Calculations on SrAg₂GaAl (Imm2, no. 44) with r²SCAN yield a σ_abs/V for a small spherical nanoparticle in water at λ = 400–700 nm of 20 μm²/μm³ and a σ_abs/V for a small spherical nanoparticle in water at λ = 700–1350 nm of 5.2 μm²/μm³.

Calculations on Ba₂Mg₃Cd (P6₃/mmc, no. 194) with r²SCAN yield a σ_abs/V for a small spherical nanoparticle in water at λ = 400–700 nm of 25 μm²/μm³ and a σ_abs/V for a small spherical nanoparticle in water at λ = 700–1350 nm of 5.1 μm²/μm³.

Calculations on MnCoSi₂ (P4/mmm, no. 123) with r²SCAN yield a σ_abs/V for a small spherical nanoparticle in water at λ = 400–700 nm of 14 μm²/μm³ and a σ_abs/V for a small spherical nanoparticle in water at λ = 700–1350 nm of 4.7 μm²/μm³.

With r²SCAN, we obtain for Sc₂Pt₂Bi (P4/mbm, no. 127) a σ_abs/V for a small spherical nanoparticle in water at λ = 400–700 nm of 17 μm²/μm³ and a σ_abs/V for a small spherical nanoparticle in water at λ = 700–1350 nm of 3.2 μm²/μm³.

With r²SCAN, we obtain for LuCuSb₂ (P4/nmm, no. 129) a σ_abs/V for a small spherical nanoparticle in water at λ = 400–700 nm of 12 μm²/μm³ and a σ_abs/V for a small spherical nanoparticle in water at λ = 700–1350 nm of 6.1 μm²/μm³.

Calculations on CuAuZn₃ (Cmcm, no. 63) with r²SCAN yield a σ_abs/V for a small spherical nanoparticle in water at λ = 400–700 nm of 15 μm²/μm³ and a σ_abs/V for a small spherical nanoparticle in water at λ = 700–1350 nm of 2.2 μm²/μm³.

Calculations on Ag₄Zn₅Al₂ (P2/m, no. 10) with r²SCAN yield a σ_abs/V for a small spherical nanoparticle in water at λ = 400–700 nm of 8.5 μm²/μm³ and a σ_abs/V for a small spherical nanoparticle in water at λ = 700–1350 nm of 3.3 μm²/μm³.

With r²SCAN, we obtain for NiAuZn (Cm, no. 8) a σ_abs/V for a small spherical nanoparticle in water at λ = 400–700 nm of 15 μm²/μm³ and a σ_abs/V for a small spherical nanoparticle in water at λ = 700–1350 nm of 4.9 μm²/μm³.

With r²SCAN, we obtain for Ti2MnFe (Fm-3m) a σ_abs/V for a small spherical nanoparticle in water at λ = 400–700 nm of 14 μm²/μm³ and a σ_abs/V for a small spherical nanoparticle in water at λ = 700–1350 nm of 7.4 μm²/μm³.

Calculations on Fe2NbSn (Fm-3m) with r²SCAN yield a σ_abs/V for a small spherical nanoparticle in water at λ = 400–700 nm of 10 μm²/μm³ and a σ_abs/V for a small spherical nanoparticle in water at λ = 700–1350 nm of 4.3 μm²/μm³.

Calculations on In₇Sn₃ (C2/m, no. 12) with r²SCAN yield a σ_abs/V for a small spherical nanoparticle in water at λ = 400–700 nm of 7.1 μm²/μm³ and a σ_abs/V for a small spherical nanoparticle in water at λ = 700–1350 nm of 1.6 μm²/μm³.

Calculations on Pt3Cu4Zn (Immm) with r²SCAN yield a σ_abs/V for a small spherical nanoparticle in water at λ = 400–700 nm of 16 μm²/μm³ and a σ_abs/V for a small spherical nanoparticle in water at λ = 700–1350 nm of 3.8 μm²/μm³.

With r²SCAN, we obtain for Y₄PdAg₂Ga (R-3m, no. 166) a σ_abs/V for a small spherical nanoparticle in water at λ = 400–700 nm of 22 μm²/μm³ and a σ_abs/V for a small spherical nanoparticle in water at λ = 700–1350 nm of 8.6 μm²/μm³.

With r2SCAN+rVV10, we obtain for C (carbon) (R-3m, no. 166) a σ_abs/V for a small spherical nanoparticle in water at λ = 400–700 nm of 10 μm²/μm³ and a σ_abs/V for a small spherical nanoparticle in water at λ = 700–1350 nm of 5.6 μm²/μm³.

With r²SCAN, we obtain for Ca₃Ni₂Sn₄ (C2/m, no. 12) a σ_abs/V for a small spherical nanoparticle in water at λ = 400–700 nm of 16 μm²/μm³ and a σ_abs/V for a small spherical nanoparticle in water at λ = 700–1350 nm of 6.7 μm²/μm³.

With r²SCAN, we obtain for Ta₃Al₃B (Fd-3m, no. 227) a σ_abs/V for a small spherical nanoparticle in water at λ = 400–700 nm of 12 μm²/μm³ and a σ_abs/V for a small spherical nanoparticle in water at λ = 700–1350 nm of 4.5 μm²/μm³.

With r2SCAN+rVV10, we obtain for CaZr4Se8 (R-3m) a σ_abs/V for a small spherical nanoparticle in water at λ = 400–700 nm of 15 μm²/μm³ and a σ_abs/V for a small spherical nanoparticle in water at λ = 700–1350 nm of 8.6 μm²/μm³.

Calculations on CaRu₂SiAs (I4mm, no. 107) with r²SCAN yield a σ_abs/V for a small spherical nanoparticle in water at λ = 400–700 nm of 16 μm²/μm³ and a σ_abs/V for a small spherical nanoparticle in water at λ = 700–1350 nm of 7.8 μm²/μm³.

Calculations on Rb₄Au₃Cd (Pmm2, no. 25) with r²SCAN yield a σ_abs/V for a small spherical nanoparticle in water at λ = 400–700 nm of 16 μm²/μm³ and a σ_abs/V for a small spherical nanoparticle in water at λ = 700–1350 nm of 8.0 μm²/μm³.

Calculations on Nb2CuSn (P4/mmm) with r²SCAN yield a σ_abs/V for a small spherical nanoparticle in water at λ = 400–700 nm of 15 μm²/μm³ and a σ_abs/V for a small spherical nanoparticle in water at λ = 700–1350 nm of 6.0 μm²/μm³.

Calculations on Y₂CoGe (Amm2, no. 38) with r²SCAN yield a σ_abs/V for a small spherical nanoparticle in water at λ = 400–700 nm of 19 μm²/μm³ and a σ_abs/V for a small spherical nanoparticle in water at λ = 700–1350 nm of 5.4 μm²/μm³.

With r²SCAN, we obtain for Hf2TiZn (P4/mmm) a σ_abs/V for a small spherical nanoparticle in water at λ = 400–700 nm of 13 μm²/μm³ and a σ_abs/V for a small spherical nanoparticle in water at λ = 700–1350 nm of 6.4 μm²/μm³.

With r²SCAN, we obtain for WCr4Ru (F-43m) a σ_abs/V for a small spherical nanoparticle in water at λ = 400–700 nm of 9.2 μm²/μm³ and a σ_abs/V for a small spherical nanoparticle in water at λ = 700–1350 nm of 2.4 μm²/μm³.

With r²SCAN, we obtain for MnBe₁₂ (I4/mmm, no. 139) a σ_abs/V for a small spherical nanoparticle in water at λ = 400–700 nm of 12 μm²/μm³ and a σ_abs/V for a small spherical nanoparticle in water at λ = 700–1350 nm of 5.6 μm²/μm³.

Calculations on CaAuGa (Imm2) with r²SCAN yield a σ_abs/V for a small spherical nanoparticle in water at λ = 400–700 nm of 20 μm²/μm³ and a σ_abs/V for a small spherical nanoparticle in water at λ = 700–1350 nm of 4.5 μm²/μm³.

With r²SCAN, we obtain for BaAu4 (C2/m) a σ_abs/V for a small spherical nanoparticle in water at λ = 400–700 nm of 24 μm²/μm³ and a σ_abs/V for a small spherical nanoparticle in water at λ = 700–1350 nm of 8.1 μm²/μm³.

Calculations on Ni₂PtZn (I-4m2, no. 119) with r²SCAN yield a σ_abs/V for a small spherical nanoparticle in water at λ = 400–700 nm of 16 μm²/μm³ and a σ_abs/V for a small spherical nanoparticle in water at λ = 700–1350 nm of 4.1 μm²/μm³.

With r²SCAN, we obtain for HfNbMn₄ (F-43m, no. 216) a σ_abs/V for a small spherical nanoparticle in water at λ = 400–700 nm of 12 μm²/μm³ and a σ_abs/V for a small spherical nanoparticle in water at λ = 700–1350 nm of 3.8 μm²/μm³.

With r²SCAN, we obtain for MnPtAl (P6₃/mmc, no. 194) a σ_abs/V for a small spherical nanoparticle in water at λ = 400–700 nm of 21 μm²/μm³ and a σ_abs/V for a small spherical nanoparticle in water at λ = 700–1350 nm of 6.7 μm²/μm³.

With r²SCAN, we obtain for La3NiRh (C2/m) a σ_abs/V for a small spherical nanoparticle in water at λ = 400–700 nm of 17 μm²/μm³ and a σ_abs/V for a small spherical nanoparticle in water at λ = 700–1350 nm of 5.6 μm²/μm³.

Calculations on FeCu₄Zn₅ (P4/mmm, no. 123) with r²SCAN yield a σ_abs/V for a small spherical nanoparticle in water at λ = 400–700 nm of 22 μm²/μm³ and a σ_abs/V for a small spherical nanoparticle in water at λ = 700–1350 nm of 2.7 μm²/μm³.

Calculations on ZrCuAuAl (P6₃mc, no. 186) with r²SCAN yield a σ_abs/V for a small spherical nanoparticle in water at λ = 400–700 nm of 12 μm²/μm³ and a σ_abs/V for a small spherical nanoparticle in water at λ = 700–1350 nm of 4.6 μm²/μm³.